HgZn7SeTe7 [Pm], I substituting for Te (site 3 of 7), 1 in 14 | SevenNet-0 (machine-learned potential) | ΔE_sub -0.2 eV
C2Ge7Sn [I-4m2, #119] | r²SCAN (remark: doubtful) | density of states within about 0.2 eV of the Fermi energy 0.167 states/eV per atom